Pt3AgZn2 in P4/mmm
functional: PBEsol
lowest optical phonon at the zone centre (negative if imaginary): 59.87 cm⁻¹
reflectance at 589 nm: 56.91 %
refractive index at 589 nm: 2.652
extinction coefficient at 589 nm: 3.358
extinction coefficient at 193 nm: 1.649

Cu9InSn2 in P4/mmm
functional: PET-OMat-S (machine-learned potential)
lowest optical phonon at the zone centre (negative if imaginary): 60.15 cm⁻¹

Zr2CrWN4 in C2/m
functional: SevenNet-l3i5 (machine-learned potential)
lowest optical phonon at the zone centre (negative if imaginary): 29.78 cm⁻¹

Cs2CdS2 in Ibam
functional: SevenNet-0+D3(BJ) (machine-learned potential)
lowest optical phonon at the zone centre (negative if imaginary): 39.25 cm⁻¹

MgZrHg in P4/nmm
functional: BEEF-vdW
lowest optical phonon at the zone centre (negative if imaginary): 42.22 cm⁻¹

Hf2AuAg in Pmma
functional: PET-OMAD-S (machine-learned potential)
lowest optical phonon at the zone centre (negative if imaginary): 56.26 cm⁻¹

In4CSeS in Imma
functional: PET-MAD-S 1.6 (machine-learned potential)
lowest optical phonon at the zone centre (negative if imaginary): -95.94 cm⁻¹

BeMg2Se2Te in P3m1
functional: PBEsol
lowest optical phonon at the zone centre (negative if imaginary): 40.43 cm⁻¹
mean electronic relative permittivity: 5.566
long-wavelength refractive index (mean over directions): 2.359
birefringence (extraordinary less ordinary index): -0.034